{"compound": "bare InP (110) substrate", "system": "surface In atom (bonded to 3 P, and to Si of the adsorbate; 0.2 Å below the adsorbate-free surface's top heavy atom) beside the adsorbed product of the step Si2Cl6 → SiCl3* + SiCl3* (SiCl3 = trichlorosilyl), coverage 0.68 × 10¹⁴ cm⁻²", "method": "r2SCAN on r2SCAN+rVV10 geometries", "remark": "the product may have lower forms", "Bader charge of In (ground state) [e]": 0.82, "Bader charge of In (with the core hole, counting its charge) [e]": 0.91}